- tetragonal MgCo2Ga intermetallic (space group P4/mmm): r2SCAN R(450 nm) 50 %, R(550 nm) 54 %, R(633 nm) 57 %, R(650 nm) 57 %
- rhombohedral cadmium indium bromide (CdIn6Br8) (space group R-3): r2SCAN+rVV10 electron density-of-states effective mass 0.49 m0, CB effective density of states at room temperature 8.5e+18 cm^-3, energy separation to the next conduction band 0.76 eV, m_h* 2.1 m0, valence band DOS mass 6.8 m0, hole effective density of states (Nv) at room temperature 4.4e+20 cm^-3
- tetragonal Sc3Mg2Al intermetallic (space group P4/mmm): r2SCAN Sc–Al nearest-neighbor distance 2.96 Å, Sc–Mg nearest-neighbor distance 3.09 Å
- monoclinic yttrium bismuth protactinium oxide (Y2BiPaO8) (space group P2/m): r2SCAN average volume per atom 13 A^3/atom